Q: What does r2SCAN+D3(BJ) give for STeV [P3m1]?
A: The density of electronic states g(E) within roughly 0.2 eV on either side of the Fermi level is 0.617 states/eV per atom, the spin polarization near the Fermi level is 74.02 %, the GH is 8.59 GPa, the aggregate Young's modulus Y (VRH) is 23.50 GPa, the elastic stiffness constant C11 is 60.57 GPa and the elastic stiffness constant C12 is 49.96 GPa.